DFT results

According to r²SCAN on r²SCAN+rVV10 geometries, a surface Si atom (bonded to Si and 2 Ge, and to In of the adsorbate; 0.4 Å below the adsorbate-free surface's top heavy atom) beside reacted InMe3 (split into CH3In (on Ge and Si), CH3 (on Ge) and CH3 (on Si)) on clean Si0.5Ge0.5(100)-p(2×2) with buckled dimers (coverage 0.82 per nm²) (remark: one random arrangement of the alloy; other products may be lower) has an atoms-in-molecules (AIM) charge on Si in the ground state of 0.00 e and a net Bader charge of the core-ionized silicon atom, core-hole charge included of -0.88 e.

According to r²SCAN on r²SCAN+rVV10 geometries, a surface Si atom (bonded to Si and 4 Ti, and to Zr of the adsorbate; level with the adsorbate-free surface's top heavy atom; one of 2 alike) beside reacted ZrCp(NMe2)3 (split into C9H17N2Zr (on Si and Ti) and C2H6N (on Ti)) on bare TiSi2 (001) substrate (C54 phase) (coverage 0.64 per nm²) (remark: the thin slab distorts; the surface is metastable, as it has a lower form; other products may be lower) has an atoms-in-molecules (AIM) charge on Si in the ground state of -0.73 e, a net Bader charge of the core-ionized silicon atom, core-hole charge included of -1.16 e and a max–min spread in initial-state Si 2p3/2 chemical shifts among like atoms of 0.07 eV.

According to r²SCAN on r²SCAN+rVV10 geometries, a Si atom (in C3H9Si; bonded to 3 C, and to F of the surface) of reacted SiMe3Cl (split into C3H9Si (on F) and Cl (on Al)) on AlN(0001), with three F for every four top Al atoms (coverage 1.00 per nm²) (remark: the slab has an unscreened polarization field; other products may be lower) has an atoms-in-molecules (AIM) charge on Si in the ground state of 2.86 e, a net Bader charge of the core-ionized silicon atom, core-hole charge included of 1.97 e and an extra electrons in the adsorbate's Bader volumes with the core hole relative to the ground state (overestimate of charge transfer) of 0.16.

According to r²SCAN on r²SCAN+rVV10 geometries, a Si atom (in Cl3Si; bonded to 3 Cl, and to N of the surface) of reacted SiCl4 (split into Cl3Si (on Ga and N) and Cl (on Ga)) on clean GaN(10-10) (coverage 1.01 per nm²) (remark: other products may be lower) has an atoms-in-molecules (AIM) charge on Si in the ground state of 2.91 e, a net Bader charge of the core-ionized silicon atom, core-hole charge included of 2.42 e and an extra electrons in the adsorbate's Bader volumes with the core hole relative to the ground state (overestimate of charge transfer) of 0.46.

According to r²SCAN, the Ga_{Si}–P_{Si} complex in 4H-CSi in P63mc, hexagonal (4H polytype, charge 0, on the Si site with 4 C at 1.89 to 1.90 Å and the Si site with 4 C at 1.88 to 1.89 Å) has a 3-atom average of the Si net atomic charge (Bader) at 4.1 Å from the defect center of 2.77 e and a Bader atomic charge at a single Si site (distance to defect centre: 4.5 Å) of 2.78 e.

According to r²SCAN on r²SCAN+rVV10 geometries, a Si atom (bonded to 3 C and Cl) of intact adsorbed SiMe3Cl on clean Cu2O(111) (coverage 0.81 per nm²) (remark: another termination may be more stable; the surface is metastable, as it has a lower form; includes a rearrangement of the slab; at best metastable, as a reacted form is lower) has an atoms-in-molecules (AIM) charge on Si in the ground state of 2.78 e.

According to r²SCAN on r²SCAN+rVV10 geometries, a surface Si atom (bonded to 3 N, and to Cl of the adsorbate; 0.1 Å below the adsorbate-free surface's top heavy atom) beside the adsorbed product of the step SiCl3* → SiCl2* + Cl* (earlier: Si2Cl6 dissociates at its bond to SiCl3; SiCl3 = trichlorosilyl) on bare (0001) face of beta-Si3N4 (coverage 0.67 per nm²) (remark: the surface is metastable, as it has a lower form; the product may have lower forms) has an atoms-in-molecules (AIM) charge on Si in the ground state of 3.02 e and a net Bader charge of the core-ionized silicon atom, core-hole charge included of 2.83 e.

According to r²SCAN, the Si_{Hf}–Vac_{O} complex in HfO4Si in I41/amd, tetragonal (charge -2, atom: Si with 3 O at 1.89 to 2.02 Å, part of the defect) has a QTAIM atomic charge of Si in the ground state of 1.71 e and a Bader charge difference Δq of Si (defective minus pristine crystal) of -1.48 e.

According to r²SCAN on r²SCAN+rVV10 geometries, a Si atom (in ClH2Si; bonded to 2 H and Cl, and to O of the surface) of the adsorbed product of the step O-H* + SiH2Cl2 → O-SiH2Cl* + HCl on hydroxylated wurtzite ZnO(10-10), with 3.0 terminal OH, 3.0 bridging OH and 3.0 H2O per nm² (coverage 0.75 per nm²) (remark: the product may have lower forms) has an atoms-in-molecules (AIM) charge on Si in the ground state of 2.84 e, a net Bader charge of the core-ionized silicon atom, core-hole charge included of 2.35 e and an extra electrons in the adsorbate's Bader volumes with the core hole relative to the ground state (overestimate of charge transfer) of 0.30.

According to r²SCAN, the C_{N}–C_{N} complex in sinoite (N2OSi2) (charge +2, atom: Si with 1 O at 1.58 Å, 1 N at 1.65 Å and 2 C at 1.75 to 1.94 Å, 1.8 Å from the defect) has a QTAIM atomic charge of Si in the ground state of 2.96 e and a Bader charge difference Δq of Si (defective minus pristine crystal) of -0.17 e.

At the r²SCAN on r²SCAN+rVV10 geometries level, a surface Si atom (bonded to 5 Si; 2.3 Å below the adsorbate-free surface's top heavy atom) beside reacted AlMe3 (split into C2H6Al (on Si) and CH3 (on Si)) on bare silicon (111) in the adatom and rest-atom (2×2) reconstruction (coverage 0.65 per nm²) (remark: the real surface's full reconstruction is left out; other products may be lower) shows an atoms-in-molecules (AIM) charge on Si in the ground state of -0.47 e and a net Bader charge of the core-ionized silicon atom, core-hole charge included of -1.49 e.

At the r²SCAN on r²SCAN+rVV10 geometries level, a Si atom (in Cl2Si; bonded to 2 Cl, and to 3 O of the surface) of the adsorbed product of the step SiCl3* → SiCl2* + Cl* (earlier: Si2Cl6 dissociates at its bond to SiCl3; SiCl3 = trichlorosilyl) on bare (0001) surface of α-Al2O3 (coverage 0.73 per nm²) (remark: the product may have lower forms; less sure, as electrons probably drifted into a level that the hole pulls down) shows a net Bader charge of the core-ionized silicon atom, core-hole charge included of 2.75 e and an extra electrons in the adsorbate's Bader volumes with the core hole relative to the ground state (overestimate of charge transfer) of 0.53.

At the r²SCAN on r²SCAN+rVV10 geometries level, a Si atom (bonded to O and 3 C) of intact adsorbed SiMe3(OMe) on fluorinated (-111) surface of monoclinic HfO2 with 18.3 F atoms per nm² (coverage 0.76 per nm²) (remark: the surface is metastable, as it has a lower form; a bond of the surface opens) shows an atoms-in-molecules (AIM) charge on Si in the ground state of 2.86 e, a net Bader charge of the core-ionized silicon atom, core-hole charge included of 2.02 e and an extra electrons in the adsorbate's Bader volumes with the core hole relative to the ground state (overestimate of charge transfer) of 0.10.

At the r²SCAN on r²SCAN+rVV10 geometries level, a Si atom (in Cl5Si2; bonded to 3 Cl and Si) of the adsorbed product of the step O-H* + Si2Cl6 → O-Si(SiCl3)Cl2* + HCl (SiCl3 = trichlorosilyl) on hydroxyl-terminated beta-Ga2O3 (010) surface carrying 5.8 OH/nm² at terminal sites and 5.8 OH/nm² at bridging sites (coverage 0.73 per nm²) (remark: the product may have lower forms) shows an atoms-in-molecules (AIM) charge on Si in the ground state of 1.92 e, a net Bader charge of the core-ionized silicon atom, core-hole charge included of 1.35 e and an extra electrons in the adsorbate's Bader volumes with the core hole relative to the ground state (overestimate of charge transfer) of 0.13.

At the r²SCAN on r²SCAN+rVV10 geometries level, a Si atom (in ClH2Si; bonded to 2 H and Cl, and to O of the surface) of the adsorbed product of the step O-H* + SiH2Cl2 → O-SiH2Cl* + HCl on hydroxyl-covered anatase TiO2(001) with a terminal OH density of 4.7 × 10¹⁴ cm⁻² (coverage 0.78 per nm²) (remark: the real surface's full reconstruction is left out; the product may have lower forms) shows an atoms-in-molecules (AIM) charge on Si in the ground state of 2.84 e, a net Bader charge of the core-ionized silicon atom, core-hole charge included of 2.31 e and an extra electrons in the adsorbate's Bader volumes with the core hole relative to the ground state (overestimate of charge transfer) of 0.26.

At the r²SCAN level, substitutional silicon on an tantalum site in a-Ta40W35Si25 (mean over sites) (remark: a learned potential made the glass) shows a q_Bader(Si) of -0.46 e, a volume enclosed by the zero-flux surfaces around Si of 15.4 Å3, a magnetic moment of Si of 0 Bohr magnetons and a dNN of Si of 2.49 Å.

At the r²SCAN on r²SCAN+rVV10 geometries level, a Si atom (in C3H9Si; bonded to 3 C, and to O of the surface) of reacted SiMe3Cl (split into C3H9Si (on O) and Cl (on Y)) on fluorinated bixbyite Y2O3(111) surface (3.1 bridging F/nm²) (coverage 0.52 per nm²) (remark: other products may be lower) shows an atoms-in-molecules (AIM) charge on Si in the ground state of 2.90 e, a net Bader charge of the core-ionized silicon atom, core-hole charge included of 2.22 e and an extra electrons in the adsorbate's Bader volumes with the core hole relative to the ground state (overestimate of charge transfer) of 0.26.

At the r²SCAN on r²SCAN+rVV10 geometries level, a Si atom (in Cl5Si2; bonded to 2 Cl and Si, and to As of the surface) of reacted Si2Cl6 (split into Cl5Si2 (on As) and Cl (on Ga)) on clean GaAs(110) (coverage 0.74 per nm²) (remark: other products may be lower) shows an atoms-in-molecules (AIM) charge on Si in the ground state of 1.85 e, a net Bader charge of the core-ionized silicon atom, core-hole charge included of 0.72 e and an extra electrons in the adsorbate's Bader volumes with the core hole relative to the ground state (overestimate of charge transfer) of 0.82.